Simulation summary

## amorphous InGaZnO4 of low density (5.53 g/cm³), Zn atom (bonded to 4 O at 1.88 to 2.02 Å), defect-free, quenched sample 6
LAK on r2SCAN geometries results
remark: such values missed their lab check; a learned potential made the glass
⁶⁷Zn quadrupolar coupling constant C_Q: 25.6 MHz